Computed values

TaNbRu6 (I4/mmm), neutral Ta vacancy, 32-atom cell, from the pure elements by GGA-PBEsol => E_form 4.7 eV
Mg5Y6Bi (Immm), neutral Bi-on-Mg antisite (site 1 of 3), 24-atom cell by LDA => DOS within ~0.4 eV of EF 0.812 states/eV per atom
Ag2 Na1 Se2 Tl1 (No. 164), (112̄0) facet, 11.1 Å film by SevenNet-0 (machine-learned potential) => surface energy σ 0.2 J m-2
In2 Mg9 Sn1 (No. 123), silver replacing magnesium (AgMg) (site 1 of 4), 1 in 36 by BEEF-vdW => DOS within ~0.4 eV of EF 0.402 states/eV per atom
Ag4 Cu1 (No. 15) by PET-OMat-S (machine-learned potential) => volume per atom 17 A^3/atom
C2 Ge7 Sn1 (No. 119) by GGA-PBEsol => theoretical bandgap 0.0 eV
L12 MnPt₃, bismuth replacing manganese (BiMn), 1 in 8 by rMS-RPBEl (remark: doubtful) => DOS within ~0.4 eV of EF 0.689 states/eV per atom
As1 S2 Y3 (No. 164), (101̄0) facet, 6.8 Å film by HSE (remark: doubtful: it includes the strain energy of another functional's geometry) => surface energy σ 1.2 J m-2
C1 Ge1 Si5 Sn1 (No. 82) by PET-MAD-S 1.6 (machine-learned potential) => Debye temperature from elastic constants 508.6 K
Cd5 Hg1 Se1 Te5 (No. 156), neutral vacancy on the cadmium sublattice (VCd) (site 5 of 5), 36-atom cell by HISS => theoretical highest occupied to lowest unoccupied eigenvalue gap 0.000 eV
NiAuSn3 (P21/c), (001) surface, 8.4 Å film by r2SCAN+rVV10 => surface energy σ 0.7 J m-2
Cu1 Pt2 (No. 62), (001) facet, 12.2 Å film by r²SCAN => DOS within ~0.2 eV of EF 0.905 states/eV per atom